Calculated properties

With PBEsol on HSE06 geometries, we obtain for Tc on Ti's site in rutile TiO2 in P42/mnm (charge +2, spin 1/2, about C2 symmetry, nucleus: Tc with 6 O at 1.74 to 2.12 Å, part of the defect and with the most spin) (remark: not checked against measurements) a quadrupole coupling constant CQ of ⁹⁹Tc of -55.7 MHz.

With HSE06, we obtain for Tc on Al's site in wurtzite AlN in P63mc (charge +2, spin 1, about C3v symmetry, nucleus: Tc with 4 N at 1.89 to 1.94 Å, part of the defect and with the most spin) (remark: not checked against measurements) a quadrupole coupling constant CQ of ⁹⁹Tc of -1.09 MHz and an asymmetry parameter η of 0.00.